First-principles data

formula & space group & system & experiment & theory & remark & result \\
\hline
CsCl-type IrAl & - & - & - & LAK & doubtful & average DOS within approximately ±0.2 eV of the Fermi level 0.194 states/eV per atom \\
Ga2O3 & R-3 & +2.4% uniaxial strain along [0001] & unstrained Ga2O3 (β, C2/m): smallest direct gap = 4.9 eV (ARPES) & PBEsol & - & calculated smallest direct gap 2.740 eV \\